Calculated properties

At the PBE0@PBE level, W<sub>2</sub>S<sub>3</sub>Te (P3m1) (-1% uniaxial strain along [1-100]) shows a calculated direct gap E<sub>g</sub>,dir of 2.372 eV. At the PW91 level, a sheet of WSeTe shows a calculated direct gap E<sub>g</sub>,dir of 1.433 eV. According to TPSS, a sheet of BiSbSTe<sub>2</sub> (+0.5% biaxial strain in its plane) has a calculated direct gap E<sub>g</sub>,dir of 1.067 eV. According to GW (G0W0@PBE), barium dicarbide (I4/mmm) (on the lattice of SrC2) has a calculated direct gap E<sub>g</sub>,dir of 3.479 eV. At the HSE06@PBE level, Si<sub>2</sub>GeN<sub>4</sub> (P2<sub>1</sub>/m) (-2% uniaxial strain along [010]) shows a calculated direct gap E<sub>g</sub>,dir of 5.398 eV. According to GW (G0W0@PBE), galena (lead monosulfide) (Fm-3m) (+0.75% biaxial strain in the (001) plane) has a calculated direct gap E<sub>g</sub>,dir of 0.853 eV. In experiments on unstrained PbS (rocksalt, Fm-3m), the smallest direct gap is 0.41 eV (300 K, direct). At the LDA (VWN) level, MgPbO<sub>2</sub> (P4mm) shows a calculated direct gap E<sub>g</sub>,dir of 2.375 eV. At the GW (G0W0@PBE) level, CsSnClI<sub>2</sub> (Pmmm) (-1.5% uniaxial strain along [010], other dimensions held) shows a calculated direct gap E<sub>g</sub>,dir of 2.651 eV. At the HSE06@PBE level, AlGa<sub>2</sub>Sb<sub>3</sub> (I-4m2) shows a calculated direct gap E<sub>g</sub>,dir of 1.026 eV. At the HSE06@PBE level, YInGa<sub>4</sub>N<sub>6</sub> (Cm) (+1.2% biaxial strain in the (010) plane) shows a calculated direct gap E<sub>g</sub>,dir of 2.405 eV. According to DFT-PBEsol, a sheet of NbReS4 has a calculated direct gap E<sub>g</sub>,dir of 1.456 eV. According to DFT-HSE06, Bi4PO4Br (C2/m) has a calculated direct gap E<sub>g</sub>,dir of 1.003 eV.